At the DFT-r2SCAN level, S diffusion along the Σ7(321)[-111] STGB in fcc Rh (remark: this method missed its lab check) shows an E(substitutional S) − E(most stable S state there) of 0.00 eV, a relative energy of the substitutional S–vacancy pair on Rh sites, referenced to the most stable S state there of 0.70 eV and an energy of the S interstitial/interstitialcy relative to the lowest-energy S configuration there of 0.14 eV.